Computed values

Formula  Symmetry  Method  Result
monoclinic Ni$_{19}$Ge$_{12}$  C2  DFT-r2SCAN  ρλ product along the least favorable axis 21.5 ×10⁻¹⁶ Ω m²
monoclinic CuIr$_2$Rh$_6$  C2/m  DFT-r2SCAN  ρλ product along the least favorable axis 8.84 ×10⁻¹⁶ Ω m²
tetragonal HfMgSc$_6$  P4/mmm  DFT-r2SCAN  ρλ product along the least favorable axis 44.0 ×10⁻¹⁶ Ω m²; spin polarization of the current -2 %
trigonal Pt$_2$PdSc$_3$  P-3m1  DFT-r2SCAN  ρλ product along the least favorable axis 9.69 ×10⁻¹⁶ Ω m²
monoclinic In$_3$Cu  P2$_1$/m  DFT-r2SCAN  ρλ product along the least favorable axis 11.9 ×10⁻¹⁶ Ω m²
orthorhombic FeNb$_3$N  Cmcm  DFT-r2SCAN  ρλ product along the least favorable axis 26.0 ×10⁻¹⁶ Ω m²
tetragonal Sn$_2$Ga$_4$NiLa$_2$  I4/mmm  DFT-r2SCAN  ρλ product along the least favorable axis 18.5 ×10⁻¹⁶ Ω m²
Na9Sn4  P63/mmc  DFT-r2SCAN  ρλ product along the least favorable axis 117 ×10⁻¹⁶ Ω m²
ErPtGe2  Immm  DFT-r2SCAN  ρλ product along the least favorable axis 46.5 ×10⁻¹⁶ Ω m²
La3BiN  P63/mmc  r²SCAN+rVV10  ρλ product along the least favorable axis 26.1 ×10⁻¹⁶ Ω m²; spin polarization of the current -9 %
orthorhombic GdSi  Pnma  DFT-r2SCAN  ρλ product along the least favorable axis 76.3 ×10⁻¹⁶ Ω m²
Pd2PtCu5  I4/mmm  DFT-r2SCAN  ρλ product along the least favorable axis 13.3 ×10⁻¹⁶ Ω m²
monoclinic Au$_5$Ca$_4$Ge$_3$  Cm  DFT-r2SCAN  ρλ product along the least favorable axis 95.8 ×10⁻¹⁶ Ω m²
hexagonal VZr$_2$B$_6$  P6/mmm  DFT-r2SCAN  ρλ product along the least favorable axis 22.2 ×10⁻¹⁶ Ω m²
tetragonal ZnCu$_3$Sr$_2$Ge$_4$  P-4m2  DFT-r2SCAN  ρλ product along the least favorable axis 26.9 ×10⁻¹⁶ Ω m²
monoclinic Zn$_4$Pt$_2$Ba$_3$  C2/m  DFT-r2SCAN  ρλ product along the least favorable axis 33.9 ×10⁻¹⁶ Ω m²
tetragonal ZnCuLa$_2$  P4/mmm  DFT-r2SCAN  ρλ product along the least favorable axis 14.9 ×10⁻¹⁶ Ω m²
tetragonal Pd$_9$MgY$_2$  P4/mmm  DFT-r2SCAN  ρλ product along the least favorable axis 16.3 ×10⁻¹⁶ Ω m²
monoclinic Ga$_2$Cu$_2$Ba$_3$  C2/m  DFT-r2SCAN  ρλ product along the least favorable axis 46.4 ×10⁻¹⁶ Ω m²
orthorhombic YCa$_3$S$_4$  Cmmm  DFT-r2SCAN  ρλ product along the least favorable axis 31.3 ×10⁻¹⁶ Ω m²
Zr2AgAu  P4mm  DFT-r2SCAN  ρλ product along the least favorable axis 17.9 ×10⁻¹⁶ Ω m²
orthorhombic ZnCuNa$_2$F$_8$  Cmmm  DFT-r2SCAN  ρλ product along the least favorable axis 293 ×10⁻¹⁶ Ω m²; spin polarization of the current 100 %
hexagonal GaFeV$_4$C$_2$  P-6m2  DFT-r2SCAN  ρλ product along the least favorable axis 47.2 ×10⁻¹⁶ Ω m²; spin polarization of the current -2 %
monoclinic Mg$_2$La$_5$  C2/m  DFT-r2SCAN  ρλ product along the least favorable axis 56.8 ×10⁻¹⁶ Ω m²
monoclinic Zr$_2$Hf$_3$YN$_6$  C2/m  DFT-r2SCAN  ρλ product along the least favorable axis 19.6 ×10⁻¹⁶ Ω m²
tetragonal Pd$_{12}$Mn$_3$Nb  P4/mmm  DFT-r2SCAN  ρλ product along the least favorable axis 28.4 ×10⁻¹⁶ Ω m²; spin polarization of the current -3 %
orthorhombic Sc$_4$CS$_2$  Cmmm  DFT-r2SCAN  ρλ product along the least favorable axis 32.3 ×10⁻¹⁶ Ω m²
tetragonal Pd$_9$RhMg$_2$  P4/mmm  DFT-r2SCAN  ρλ product along the least favorable axis 28.7 ×10⁻¹⁶ Ω m²
tetragonal Au$_{14}$AgMg  P4/mmm  DFT-r2SCAN  ρλ product along the least favorable axis 11.0 ×10⁻¹⁶ Ω m²
orthorhombic ordered AgIn$_{0.25}$Ga$_{0.75}$  Imm2  DFT-r2SCAN  ρλ product along the least favorable axis 15.8 ×10⁻¹⁶ Ω m²
triclinic Pt$_3$PdIr  P-1  DFT-r2SCAN  ρλ product along the least favorable axis 8.94 ×10⁻¹⁶ Ω m²
orthorhombic Y$_5$Ge$_6$  Cmmm  DFT-r2SCAN  ρλ product along the least favorable axis 57.8 ×10⁻¹⁶ Ω m²